1. gas-phase ion-pair formation e⁻ + Ru(CO)4(CNMe) → Ru(CO)3(CNMe)⁻ + CO⁺ + e⁻, CNMe: methyl isocyanide: B2GP-PLYP-D3(BJ)//ωB97X-D3(BJ) (remark: not checked against measurements) thermodynamic energy threshold E_thr at 0 K 14.09 eV
2. dissociative electron capture by gaseous OsOF2 to give OsOF⁻ and atomic fluorine: CCSD(T)//ωB97X-D3(BJ) (remark: not checked against measurements; some of this molecule's thresholds have a large triples correction) thermodynamic energy threshold E_thr at 0 K 1.86 eV
3. dissociative electron capture by gaseous C2HCl3 to give CCl2CCl⁻ and atomic hydrogen, parent molecule: trichloroethylene: CCSD(T)//ωB97X-D3(BJ) (remark: not checked against measurements) thermodynamic energy threshold E_thr at 0 K 2.08 eV
4. gas-phase DI channel e⁻ + YCl3(AsH3) → 2e⁻ + YCl2(AsH3)⁺ + Cl: r2SCAN-D4//ωB97X-D3(BJ) (remark: not checked against measurements) thermodynamic energy threshold E_thr at 0 K 11.27 eV
5. the gas-phase dissociative electron attachment e⁻ + PH2(SH) → PH2 + SH⁻: B2GP-PLYP-D3(BJ)//ωB97X-D3(BJ) (remark: not checked against measurements) thermodynamic energy threshold E_thr at 0 K 0.53 eV
6. the gas-phase dissociative ionization e⁻ + CuCp(NH3) → Cu(NH3) + Cp⁺ + 2 e⁻: B2GP-PLYP-D3(BJ)//ωB97X-D3(BJ) (remark: not checked against measurements) thermodynamic energy threshold E_thr at 0 K 11.54 eV
7. gas-phase electron-impact dissociative ionization OF + e⁻ → O⁺ + F + 2e⁻: CCSD(T)//ωB97X-D3(BJ) (remark: not checked against measurements) thermodynamic energy threshold E_thr at 0 K 15.62 eV
8. electron-induced dipolar dissociation of gaseous HOCl into H⁻ and ClO⁺: PBE0-D3(BJ)//ωB97X-D3(BJ) (remark: not checked against measurements) thermodynamic energy threshold E_thr at 0 K 14.01 eV
9. gas-phase dissociative electron attachment e⁻ + AlH2Et → AlH2⁻ + C2H5: B2GP-PLYP-D3(BJ)//ωB97X-D3(BJ) (remark: not checked against measurements) thermodynamic energy threshold E_thr at 0 K 2.26 eV
10. gas-phase dissociative electron attachment e⁻ + MoCl4(OMe) → MoCl3(OMe) + Cl⁻: ωB97M-V//ωB97X-D3(BJ) (remark: not checked against measurements) thermodynamic energy threshold E_thr at 0 K -1.35 eV
11. the gas-phase ion-pair formation e⁻ + AlF3(thf) → AlF2(thf)⁺ + F⁻ + e⁻, thf: tetrahydrofuran: r2SCAN-D4//ωB97X-D3(BJ) (remark: not checked against measurements) thermodynamic energy threshold E_thr at 0 K 9.59 eV
12. gas-phase AlH⁺ production via e⁻ + AlH(AsH3) → AlH⁺ + AsH3 + 2e⁻: ωB97M-V//ωB97X-D3(BJ) (remark: not checked against measurements; the neutral has a lower form) thermodynamic energy threshold E_thr at 0 K 8.34 eV